| Formula | Case | Functional | Remark | Result |
|---|---|---|---|---|
| W2 cluster adsorbed on clean IrO2(110) | most stable structure located, not reacted with the substrate | PBEsol | the same calculation in r2SCAN+rVV10 missed its lab check; the thin slab distorts | E/atom above the bulk metal 1.25 eV; per-atom atomization energy of the supported cluster, to free atoms and the bare surface 7.89 eV |
| a 4-atom Mg cluster on bare β-Si3N4(0001) | lowest form found, unreacted with the surface | rev-vdW-DF2 | the same calculation in r2SCAN+rVV10 missed its lab check; the surface is metastable, as it has a lower form | E/atom above the bulk metal -1.59 eV; per-atom atomization energy of the supported cluster, to free atoms and the bare surface 2.96 eV; ΔE of fission into supported clusters of size 2 and 2 0.08 eV |
| m-HfO2(-111)-supported Re_5 cluster (bare support) | most stable structure located, not reacted with the substrate | rev-vdW-DF2 | the same calculation in r2SCAN+rVV10 missed its lab check | E/atom above the bulk metal 2.73 eV; per-atom atomization energy of the supported cluster, to free atoms and the bare surface 5.35 eV |
| Co_2 on bare Si(100)-p(2×2) featuring buckled surface dimers, no passivation | most stable structure located, not reacted with the substrate | rev-vdW-DF2 | the same calculation in r2SCAN+rVV10 missed its lab check; an atom lies within the surface; the lowest form lies wholly beneath the top layer; rests on an intact structure that is metastable against reacting with the surface; the flat form isn't level | E/atom above the bulk metal 0.91 eV; per-atom atomization energy of the supported cluster, to free atoms and the bare surface 4.26 eV |
| a 4-atom Re cluster on a free monolayer of MoS2, with one top S in 16 missing | lowest form found, unreacted with the surface | r2SCAN+rVV10 | this method missed its lab check; rests on an intact structure that is metastable against reacting with the surface | E/atom above the bulk metal 2.77 eV; per-atom atomization energy of the supported cluster, to free atoms and the bare surface 5.19 eV |
| a 2-atom Pd cluster on bare TaC(100) | lowest form found, unreacted with the surface | RPBE | the same calculation in r2SCAN+rVV10 missed its lab check; this method wrongly makes the bulk metal magnetic | E/atom above the bulk metal 0.25 eV |
| Pd_3 cluster adsorbed on Al(111) | most stable structure located, not reacted with the substrate | r2SCAN+rVV10 | this method missed its lab check; this method wrongly makes the bulk metal magnetic | E/atom above the bulk metal -0.31 eV |
| supported Pd_6 cluster on θ-TaN(0001) terminated by a complete NH layer at the next N positions | most stable structure located, not reacted with the substrate | RPBE | the same calculation in r2SCAN+rVV10 missed its lab check; a larger cell may hold a lower, longer shape; this method wrongly makes the bulk metal magnetic; an idealized termination | E/atom above the bulk metal 1.41 eV |